DFT results

With r2SCAN+rVV10, we obtain for an N atom (in C4H12NSi; bonded to H, C and Si; accepting an H bond from O, donating an H bond to O) of the adsorbed product of the step O-H* + SiH2(NHtBu)2 → O-SiH2(NHtBu)* + tBuNH2 on α-cristobalite SiO2(101) with 4.9 single silanols per nm² (coverage 0.61 per nm²) (remark: the product may have lower forms) a N–H bond length of 1.02 Å, a N–C bond length of 1.49 Å, a N–Si bond length of 1.74 Å, a H···acceptor distance of the hydrogen bond accepted from O of 1.69 Å, a H-bond distance between its own H and the accepting O atom of 2.19 Å and a vertical position with respect to the top non-H surface atom prior to adsorption of 1.4 Å. With r2SCAN, we obtain for a hafnium-on-aluminum substitution (HfAl) in sapphire (alumina) (spin magnetic moments of 0 and 1 μB in charge states -1 and -2, respectively) (remark: one charge would lose its carrier to a band; such barriers missed their lab check, and real ones can be far lower) a classical thermal barrier for electron capture from the 1D configuration-coordinate model, starting charge state -1 of 0.35 eV. Calculations on the reaction Mo((CH3)3CN)2Cl2* + Si(CH3)3* → Mo((CH3)3CN)2Cl* + SiCl(CH3)3* on Mo(110) with optB88-vdW//rev-vdW-DF2 (remark: the same calculation in rev-vdW-DF2 missed its lab check) yield a barrier height from the separately adsorbed reactants of 1.81 eV. With RPBE//rev-vdW-DF2, we obtain for the reaction Mo((CH3)3CNH2)(NH)* → Mo(NH)* + (CH3)3CNH2* on Mo/N-terminated β-Mo2N(001) (remark: this method puts whole depositions too far uphill; the program warned about an electronic state) a Δ_rE for separately adsorbed species of 0.47 eV. With harmonic transition-state theory on r2SCAN+rVV10//rev-vdW-DF2, we obtain for the reaction cyclo[C(C(C)(CH2))CHCC(C)CHCH]* → CH2C(C)C(CHC)CHCHCC* on Ru(10-11) (remark: the same calculation in rev-vdW-DF2 missed its lab check on barriers) a log₁₀ of the forward rate constant k_f (s⁻¹) at 200 °C of 7.9, a log₁₀ of the forward rate constant k_f (s⁻¹) at 300 °C of 8.9, a log₁₀ of the forward rate constant k_f (s⁻¹) at 400 °C of 9.5 and a log10 k_r (s⁻¹) for the reverse reaction at 300 °C of 5.5. With LAK ΔSCF on r2SCAN geometries, we obtain for an In atom (with a share of the trapped electrons; neighbours O at 2.08, 2.14 and 2.23 Å; nearest metal In at 2.83 Å; 1.76 Å from the defect) at an O vacancy (charge 0; the missing O was bonded to 3 In; nearest metals In at 1.8 Å, In at 1.9 Å, In at 2.7 Å, Zn at 3.0 Å and Zn at 3.3 Å) in amorphous In-Zn oxide (In:Zn = 1:1) (remark: not checked against measurements; a learned potential made the glass) an In 3d XPS binding energy shift vs. the mean over In atoms in the defect-free film of 0.06 eV. With ωB97M-V/SMD//B3LYP-D4 with no outer waters, we obtain for [Cd(OH)2(H2O)3] (solvent: water) (distorted square-pyramidal environment, total spin 0) a HOMO level of -9.988 eV, an orbital energy of the possibly diffuse LUMO of 0.489 eV, a ΔG_solv (implicit solvent) of -181.5 kJ/mol and a net dipole moment of 7.21 D. With scalar-relativistic ωB97M-V, we obtain for an isolated pair of neutral O and Mg atoms (lowest electronic state found, head-on collision, by centre-of-mass energy) (remark: not checked against measurements) an internuclear separation at closest approach for E = 1000 eV of 0.3029 Å and an internuclear separation at closest approach for E = 3000 eV of 0.1723 Å. Calculations on the close-packed A-type step (square microfacet) on the N-terminated (111) surface of cubic titanium nitride (TiN) in Fm-3m (one-layer step without reconstruction, taken from a (223) vicinal with 12.0 Å terraces, most stable PBEsol edge at the centre of the chemical potential window, lowest coordination at N (CN 3), 0.33 fewer N per period along the step than bulk and terraces account for) with r2SCAN+rVV10 on rescaled PBEsol geometries (remark: such dipoles came out smaller than the few measured ones) yield a step dipole moment per repeat unit (positive when it reduces the work function) of 1.101 D. Calculations on the H⁺ + Ni + 2e⁻ channel in the electron ionization of gas-phase NiH with B2GP-PLYP-D3(BJ)//ωB97X-D3(BJ) (remark: not checked against measurements; the double hybrid and the other functionals disagree; spin-contaminated) yield a thermodynamic threshold (T = 0 K) of 15.51 eV. Calculations on a freestanding (001)-oriented HfO2 thin film 6 cation layers thick, cut from the ferroelectric orthorhombic Pca2_1 phase (polar c direction, ε_∥ = -3% (biaxial), both faces bare, their signs taken from the polarization as cut) with r2SCAN+rVV10 (remark: not checked against measurements; the film left that phase as it relaxed, and what it became depends on the search) yield a mean d(M–O_2c) at the P⁻ surface of 2.00 Å, a mean atoms-in-molecules (AIM) charge per O atom bonded to 2 cations at the negative (P−) polar face of -1.26 e, a mean d(M–O_3c) at the P⁻ surface of 2.05 Å, a mean atoms-in-molecules (AIM) charge per O atom bonded to 3 cations at the negative (P−) polar face of -1.29 e, a mean d(M–O_4c) at the P⁻ surface of 2.21 Å and a mean atoms-in-molecules (AIM) charge per O atom bonded to 4 cations at the negative (P−) polar face of -1.34 e. Calculations on CO adsorbed on bare Cu2O(111) (coverage 0.81 per nm², intact) with rev-vdW-DF2//r2SCAN+rVV10 (remark: distant slab atoms move, so it may depend on the cell's size; the surface is metastable, as it has a lower form) yield an E_slab+ads − E_slab − E_ads,free of -1.47 eV.